First-principles data

Calculations on the trigonal RuIr₂Si₂ (10-11) surface (P-3m1) (11.4 Å thick film) with MACE-MPA-0 (machine-learned potential) yield a surface formation energy of 2.09 J m⁻².

With PET-OMat-S (machine-learned potential), we obtain for the scheelite ErVO₄ (001) surface (8.3 Å thick film) a surface formation energy of 0.64 J m⁻².

Calculations on the tetragonal FeBi₂ (101) surface (I4/mcm) (4.4 Å thick film) with GGA-PBEsol yield a surface formation energy of 0.60 J m⁻².

With HISS+SOC, we obtain for the (010) surface of Ag2CdSiSeTe3 (Cm) (8.8 Å film) (remark: doubtful: it includes the strain energy of another functional's geometry) a surface formation energy of 0.36 J m⁻².

Calculations on the tetragonal Sr₂CuGaO₃S (100) surface (P4/nmm) (9.6 Å thick film) with GGA-PBEsol yield a surface formation energy of 0.95 J m⁻².

With GGA-PBEsol, we obtain for the cubic Pu₃Ga (111) surface (10.3 Å thick film) (remark: not the ground state) a surface formation energy of 1.29 J m⁻².

Calculations on the monoclinic TiV₆Mn₂ (100) surface (C2/m) (8.8 Å thick film) with HSE06 (remark: doubtful: it includes the strain energy of another functional's geometry) yield a surface formation energy of 3.41 J m⁻².

With GGA-PBEsol, we obtain for the (11-20) surface of HfAuAl (P63/mmc) (4.4 Å film) a surface formation energy of 1.67 J m⁻².